First-principles data

Within r2SCAN+rVV10, SnGeSSe in SnS-type monolayer form, Ge and S up, Sn and Se down (high-symmetry nonpolar form, relaxed lattice) (remark: not checked against measurements) is found to have an energy relative to the polar form of 253.01 meV per 4-atom cell. Within r2SCAN meta-GGA, monolayer GeS (SnS type) (at -2% strain along the armchair axis with the other axis held, in a form that is relaxed from a start with the two planes slid opposite ways, and the metals close together between the chalcogens, on the polar form's lattice) (remark: not checked against measurements) is found to have an energy relative to the polar form of 62.56 meV per 4-atom cell. Within r2SCAN+rVV10, an SnS-type monolayer of PbGeSSe (Ge and S above, Pb and Se below) (lowest form kept from a search in a 2×2 cell, on the polar form's lattice, space group P2) (remark: not checked against measurements; only roughly relaxed, and may have returned to the polar or another known form) is found to have an energy relative to the polar form of -15.00 meV per 4-atom cell, a magnitude of the electrostatic potential step across it of 1.20 V and a thickness between its outer atomic planes of 2.65 Å. monolayer SiGeSe2 in the SnS structure, Si and Se on top, Ge and Se at the bottom (high-symmetry nonpolar form, relaxed lattice) was studied in r2SCAN+rVV10 (remark: not checked against measurements; the gap closes away from the polar form, so it's sensitive to the k-mesh), where its energy relative to the polar form equals 213.78 meV per 4-atom cell.